BaRu$_{2}$BiP (I4mm, tetragonal) by DFT-HSE06 => B$_{0}$ 69 GPa
Li$_{5}$HF$_{4}$ (R$\bar{3}$m, rhombohedral), +4.5% biaxial strain in the (0001) plane by mBJ => CBM effective mass 0.92 m0
TaV$_{2}$Ge$_{2}$ (P4/mbm, tetragonal) by DFT-PBEsol => DOS within ~0.2 eV of E$_{F}$ 0.888 states/eV per atom
C$_{8}$H$_{6}$CrS$_{4}$ (P$\bar{1}$, triclinic) by DD-RSH-CAM => calculated lowest direct band-gap energy E$_{dir}$ 3.804 eV
Ag$_{2}$CdSnTeS$_{2}$Se (Cm, monoclinic), +1.2% uniaxial strain along [010] by DFT-HSE06 => lattice parameter along the a axis 8.636 Å, unit-cell parameter b 8.407 Å, lattice parameter c 7.478 Å, density 5.347 g cm⁻³, mean distance to the closest neighbouring atom 2.542 Å, minimum distance from S to its nearest neighbors 2.442 Å
Hf$_{2}$MoPb (P4/mmm, tetragonal) by MACE-MPA-0 (machine-learned potential) (remark: without LO-TO splitting) => highest optical phonon frequency at Γ 135 cm-1
AgCu$_{2}$Al (Pm, monoclinic) by EAM (force field) => cell volume per atom 14.7 Å³/atom
C$_{6}$H$_{8}$O$_{2}$ (C2/c, monoclinic), at 4 GPa by r2SCAN+D3(BJ) (remark: without LO-TO splitting) => highest optical phonon frequency at Γ 3242 cm-1